rock-salt barium oxide, P = 0.5 GPa
functional: HSE06
calculated Eg: 3.26 eV
measured: BaO (rocksalt, Fm-3m) at ambient pressure: band gap 4.0 eV

rock-salt vanadium carbide, shear strain of +3.38% between the [110] and [001] directions
functional: LDA
density of states N(E) averaged over approximately EF ± 0.2 eV: 0.548 states/eV per atom
average Fermi velocity: 4.752 10⁵ m/s

rhombohedral LaAlO3 in R-3c, +2% uniaxial strain along [11-20], other dimensions held
functional: DD-PBE0
calculated Eg: 5.55 eV
measured: unstrained LaAlO3 (perovskite, R-3c): band gap 5.6 eV

Cs2O8IBr in I-4m2
functional: PBEsol
mean atomic volume: 21.1 Å3/atom

InGa3AsP3 in R3m, rhombohedral
functional: r²SCAN+SOC
ΔHf: -0.44 eV per atom

WRu2VC4 in Pmm2
functional: PBEsol
bulk modulus B0: 371 GPa

LuHfSbO6 in P312, trigonal, keeping the LaHfSbO6 lattice
functional: r²SCAN
static dielectric constant ε0: 31.4

Mg3YCu4 in P4/mmm, tetragonal
functional: PET-OMAD-S (machine-learned potential)
Voigt–Reuss–Hill shear modulus: 30.04 GPa
modulus of elasticity (Hill average): 78.95 GPa
c11: 127.5 GPa
c12: 27.44 GPa
c13: 57.89 GPa
c33: 95.10 GPa

Li2Ba2PAs in P-6m2, hexagonal
functional: PBEsol+D3(BJ)
calculated Eg (direct): 0.911 eV

Li3TaS4 in P-43m, cubic
functional: PBEsol
calculated Eg (direct): 3.451 eV

SrBiAgSe3 in Cmcm, orthorhombic
functional: HSE12+SOC
calculated Eg (direct): 1.226 eV

Ti4Rh in R-3m, rhombohedral
functional: HSE06
density of states N(E) averaged over approximately EF ± 0.2 eV: 0.698 states/eV per atom

Al4GeO8 in C2/m, -2% uniaxial strain along [100]
functional: DSH
calculated Eg (direct): 8.095 eV

MgCdPb2P4 in I-4, tetragonal
functional: PBEsol
Voigt–Reuss–Hill shear modulus: 23.18 GPa
modulus of elasticity (Hill average): 60.95 GPa
c11: 73.25 GPa
c12: 45.78 GPa
c13: 44.95 GPa
c33: 75.06 GPa

BaAl2Te4 in Cccm, orthorhombic
functional: PET-OMAD-S (machine-learned potential)
remark: without LO-TO splitting
maximum zone-center phonon frequency (no LO-TO splitting): 348 1/cm

tetragonal palladium oxide in P42/mmc, tetragonal, ε_[001] = +2%, uniaxial
functional: MACE-MPA-0 (machine-learned potential)
E(ε) − E(0): 1.784 meV/atom
applied uniaxial stress (σ > 0 for tension): 2.221 GPa

CuBi2F8 in C2/m
functional: r²SCAN+rVV10
net spin moment: 0.09 Bohr magnetons per atom

V4C2AsP3 in Pm
functional: BEEF-vdW
ΔHf: -0.39 eV per atom

Pd2CuSn2 in P-3m1, trigonal
functional: WC
ΔHf: -0.33 eV per atom

Zr4C2SbS in P-6m2, hexagonal
functional: LDA
density of states N(E) averaged over approximately EF ± 0.2 eV: 0.341 states/eV per atom

Y5Ge2O12 in C2/m, monoclinic
functional: MACE-MPA-0 (machine-learned potential)
minimum optical phonon frequency ω_min at the Γ point (imaginary modes negative): 104.8 1/cm

Cs3H2Br in P-3m1
functional: r²SCAN
relative permittivity εr (electronic contribution, averaged over directions): 2.693
isotropically averaged refractive index n(λ → ∞): 1.641
birefringence (ne − no): 0.009

SbTeBr in P21/m, monoclinic
functional: HSE06+D3(BJ)
mean atomic volume: 31.8 Å3/atom

Cs4TlF5 in I4
functional: r²SCAN
harmonic average of the effective mass of holes over crystal directions: 2.429 m0